DFT results

formula & symmetry & functional & dip position in the reflection spectrum [nm] & dip reflectance [%] \\
\hline
Sb$_{3}$O$_{7}$ & Imma & DFT (r2SCAN) & 690 & 9 \\
ZrNbSe4 & P2/m & r2SCAN+rVV10 & 430 & 23 \\